At the r²SCAN+U level, orthorhombic Cu2NiTeO6 [I2_12_12_1] shows an occupation n_3d per Cu atom of 9.2, a band center ε_3d − E_VBM of occupied Cu states of -3.47 eV, an occupation n_3d per Ni atom of 8.2, a band center ε_3d − E_VBM of occupied Ni states of -2.77 eV, an occupation n_5s per Te atom of 0.7 and a band center ε_5s − E_VBM of occupied Te states of -10.28 eV.
At the r2SCAN meta-GGA level, orthorhombic Pb2Pa2O7 [Cmmm] shows an occupation n_6s per Pb atom of 1.8, a band center ε_6s − E_VBM of occupied Pb states of -5.52 eV, an occupation n_6p per Pb atom of 0.9, a band center ε_6p − E_VBM of occupied Pb states of -3.33 eV, an occupation n_6d per Pa atom of 1.5 and a band center ε_6d − E_VBM of occupied Pa states of -3.63 eV.
According to r2SCAN meta-GGA, LaNi4In [F-43m] has an occupation n_5s per In atom of 1.2, an occupied In 5s band center relative to the Fermi level of -6.05 eV, an occupation n_5p per In atom of 2.1 and an occupied In 5p band center relative to the Fermi level of -3.49 eV.
According to r²SCAN+rVV10, Cs2Ce2PaSe6 [C2/m] has an occupation n_5p per Cs atom of 6.0, a band center ε_5p − E_VBM of occupied Cs states of -9.51 eV, an occupation n_5d per Ce atom of 1.7, an occupation n_4f per Ce atom of 1.2, a band center ε_4f − E_VBM of occupied Ce states of -0.46 eV and an occupation n_6d per Pa atom of 2.4.
According to r2SCAN meta-GGA, tetragonal Pt3Cu4Au [I4/mmm] has an occupation n_5d per Pt atom of 9.2, an occupied Pt 5d band center relative to the Fermi level of -2.86 eV, an occupation n_3d per Cu atom of 9.7, an occupied Cu 3d band center relative to the Fermi level of -2.26 eV, an occupation n_5d per Au atom of 9.7 and an occupied Au 5d band center relative to the Fermi level of -4.59 eV.
At the r2SCAN meta-GGA level, orthorhombic Sc4BiSe2 [Cmcm] shows an occupation n_4p per Se atom of 4.7 and an occupied Se 4p band center relative to the Fermi level of -5.32 eV.
According to r2SCAN meta-GGA, monoclinic Li3Ce2PaSe6 [C2/m] has an occupation n_4p per Se atom of 4.7 and an occupied Se 4p band center relative to the Fermi level of -3.86 eV.
According to r²SCAN+U, cubic Ni3Sb4O6F6 [I-43m] has an occupation n_3d per Ni atom of 8.2, a band center ε_3d − E_VBM of occupied Ni states of -1.80 eV, an occupation n_5s per Sb atom of 1.5, a band center ε_5s − E_VBM of occupied Sb states of -5.40 eV, an occupation n_5p per Sb atom of 1.5 and a band center ε_5p − E_VBM of occupied Sb states of -2.97 eV.
At the r2SCAN meta-GGA level, BiTcO4F [C2/m] shows an occupation n_6s per Bi atom of 1.8, a band center ε_6s − E_VBM of occupied Bi states of -9.41 eV, an occupation n_6p per Bi atom of 1.1, a band center ε_6p − E_VBM of occupied Bi states of -5.98 eV, an occupation n_4d per Tc atom of 4.4 and a band center ε_4d − E_VBM of occupied Tc states of -5.96 eV.
At the r²SCAN+rVV10 level, triclinic C6H6CdN10O2S [P-1] shows an occupation n_2p per N atom of 3.3, a band center ε_2p − E_VBM of occupied N states of -4.69 eV, an occupation n_1s per H atom of 0.7, a band center ε_1s − E_VBM of occupied H states of -7.27 eV, an occupation n_3p per S atom of 1.4 and a band center ε_3p − E_VBM of occupied S states of -8.94 eV.
According to r2SCAN meta-GGA, orthorhombic Zr2Co2In [Cmmm] has an occupation n_5p per In atom of 2.4 and an occupied In 5p band center relative to the Fermi level of -2.50 eV.
At the r2SCAN meta-GGA level, monoclinic KHoP4O12 [C2/c] shows an occupation n_3p per K atom of 6.0, a band center ε_3p − E_VBM of occupied K states of -11.09 eV, an occupation n_5d per Ho atom of 1.1, a band center ε_5d − E_VBM of occupied Ho states of -3.72 eV, an occupation n_3p per P atom of 1.1 and a band center ε_3p − E_VBM of occupied P states of -5.78 eV.